Computed values

formula  symmetry  system  functional  remark  isotropic ⁶⁹Ga hyperfine coupling a [MHz]  axial ⁶⁹Ga hyperfine coupling b (A∥ = a + 2b) [MHz]
zinc-blende AsGa  -  substitutional Be impurity at the Ga site paired with a vacant As site (Be_Ga–Vac_As), charge +1, spin 1/2, about Cs symmetry, nucleus: Ga with 4 As at 2.45 to 2.48 Å, 4.04 Å from the atom with the most spin, mean of 2 alike  HSE06  this charge is never the stable one; the isotropic part lacks core polarization  60.3  4.34
wurtzite GaN  P6_3mc  substitutional Cd impurity at the Ga site paired with a substitutional P impurity at the N site (Cd_Ga–P_N), charge 0, spin 1/2, about Cs symmetry, nucleus: Ga with 4 N at 1.93 to 1.95 Å, 4.91 Å from the atom with the most spin, mean of 2 alike  HSE06  the isotropic part lacks core polarization  8.63  2.17
monoclinic O2Zr  -  substitutional Ga impurity at the Zr site paired with a substitutional Ta impurity at the Zr site (Ga_Zr–Ta_Zr), charge +1, spin 1/2, about C1 symmetry, nucleus: Ga with 6 O at 1.91 to 2.15 Å, part of the defect, 2.15 Å from the atom with the most spin  DD-PBE0 on HSE06 geometries  a lower, rearranged state exists; the isotropic part lacks core polarization  -43.6  -0.71
β-Ga2O3  C2/m  substitutional Sn impurity at the Ga site paired with a vacant Ga site (Sn_Ga–Vac_Ga), charge 0, spin 1, on the Ga site with 4 O at a mean 1.84 Å and the Ga site with 4 O at a mean 1.84 Å, about C2h symmetry, nucleus: Ga with 4 O at 1.82 to 1.86 Å, 4.28 Å from the atom with the most spin, mean of 2 alike  DD-PBE0 on HSE06 geometries  the isotropic part lacks core polarization  -2.02  0.13
zinc-blende GaP  F-43m  P on the Ga site (P_Ga), charge +1, spin 1/2, about C3v symmetry, nucleus: Ga with 4 P at 2.34 to 2.36 Å, 2.34 Å from the atom with the most spin, mean of 3 alike  DD-PBE0 on HSE06 geometries  the isotropic part lacks core polarization  -26.3  1.59
wurtzite AlN  P6_3mc  substitutional C impurity at the N site paired with a substitutional Ga impurity at the Al site (C_N–Ga_Al), charge +1, spin 1, about C1 symmetry, nucleus: Ga with 3 N at 1.90 to 1.94 Å and 1 C at 2.00 Å, part of the defect, 2.0 Å from the atom with the most spin  HSE06  the isotropic part lacks core polarization  -81.0  10.5